formula	symmetry	case	functional	remark	result
EuS2Tl	R-3m, rhombohedral	Al in dilute solid solution	r2SCAN+rVV10	it replaces Eu	dissolution energy at saturation 0.85 eV; ΔV -20.4 Å³ per solute atom
L10 NiPt	P4/mmm	dilute Mn solute	r²SCAN	it replaces Ni	dissolution energy at saturation 0.19 eV; ΔV 3.6 Å³ per solute atom; magnetic moment m of the solute 3.8 μB
SrMg4Sn2	P42/mnm	dilute P solute	r²SCAN	it replaces Sn	dissolution energy at saturation 0.94 eV; ΔV -18.0 Å³ per solute atom
BaIn4	I4/mmm, tetragonal	Mn in dilute solid solution	r²SCAN	it replaces In	dissolution energy at saturation 0.36 eV; ΔV -10.2 Å³ per solute atom; magnetic moment m of the solute 4.3 μB
Sc5S6	C2/m	dilute Cu solute	r²SCAN	it replaces Sc	dissolution energy at saturation 1.15 eV; ΔV 4.0 Å³ per solute atom
HfTe5	Cmcm	dilute W solute	r2SCAN+rVV10	it replaces Hf	dissolution energy at saturation 1.24 eV; ΔV -6.1 Å³ per solute atom; magnetic moment m of the solute 0.7 μB
orthorhombic perovskite SRO	-	dilute point defect F_{O}	r²SCAN	-	dissolution energy at saturation 1.36 eV; ΔV 3.3 Å³ per solute atom
O8Ru3Ti	Immm, orthorhombic	Sn in dilute solid solution	r²SCAN	it replaces Ru	dissolution energy at saturation 0.36 eV; ΔV 5.0 Å³ per solute atom
MnPt	P4/mmm	dilute Mo solute	r²SCAN	it replaces Mn	dissolution energy at saturation 0.68 eV; ΔV 2.6 Å³ per solute atom; magnetic moment m of the solute 1.8 μB
Al9Co2	P2_1/c, monoclinic	Mn in dilute solid solution	r²SCAN	it replaces Co	dissolution energy at saturation 0.71 eV; ΔV 3.6 Å³ per solute atom
W2N (ditungsten nitride)	P6_3/mmc, hexagonal	Ag in dilute solid solution	r²SCAN	it replaces W	dissolution energy at saturation 2.00 eV; ΔV 1.2 Å³ per solute atom
χ-Co3W	-	Ge in dilute solid solution	r²SCAN	it replaces Co	dissolution energy at saturation 0.36 eV; ΔV 3.5 Å³ per solute atom
hexagonal Pd2Ge	P-62m	dilute Fe solute	r²SCAN	it replaces Ge	dissolution energy at saturation 0.49 eV; ΔV -0.1 Å³ per solute atom; magnetic moment m of the solute 3.6 μB
Sn2Zr	Fddd, orthorhombic	Mo in dilute solid solution	r²SCAN	it replaces Zr	dissolution energy at saturation 0.96 eV; ΔV -10.2 Å³ per solute atom
layered perovskite Sr2RuO4	I4/mmm	dilute Co solute	r²SCAN	it replaces Ru	dissolution energy at saturation 0.07 eV; ΔV 0.0 Å³ per solute atom; magnetic moment m of the solute 2.7 μB
FePd2Se2	Ibam, orthorhombic	Mn in dilute solid solution	r²SCAN	it replaces Pd	dissolution energy at saturation 0.44 eV; ΔV 3.1 Å³ per solute atom; magnetic moment m of the solute 4.0 μB
S2Sc4Se	R-3m, rhombohedral	Mn in dilute solid solution	r²SCAN	it replaces S	dissolution energy at saturation 0.99 eV; ΔV 4.6 Å³ per solute atom; magnetic moment m of the solute 3.5 μB
θ-copper dialuminide	I4/mcm, tetragonal	Fe in dilute solid solution	r²SCAN	it replaces Cu	dissolution energy at saturation 1.01 eV; ΔV -1.6 Å³ per solute atom; magnetic moment m of the solute 1.5 μB
Sc2Te	Pnma, orthorhombic	Al in dilute solid solution	r²SCAN	it replaces Te	dissolution energy at saturation -0.04 eV; ΔV -0.5 Å³ per solute atom
InPtSr	Pnma, orthorhombic	Si in dilute solid solution	r²SCAN	it replaces In	dissolution energy at saturation 0.87 eV; ΔV -8.0 Å³ per solute atom
Cr2N (dichromium nitride)	P-31m, trigonal	Al in dilute solid solution	r²SCAN	it replaces Cr	dissolution energy at saturation 1.65 eV; ΔV 1.9 Å³ per solute atom
MnP-type PdGe	Pnma	dilute Mo solute	r²SCAN	it replaces Pd	dissolution energy at saturation 0.65 eV; ΔV 0.2 Å³ per solute atom
delta1-molybdenum mononitride	-	dilute point defect F_{N}	r²SCAN	-	dissolution energy at saturation 2.91 eV; ΔV 5.2 Å³ per solute atom
B2V3	P4/mbm, tetragonal	Si in dilute solid solution	r²SCAN	it replaces B	dissolution energy at saturation 1.38 eV; ΔV 8.3 Å³ per solute atom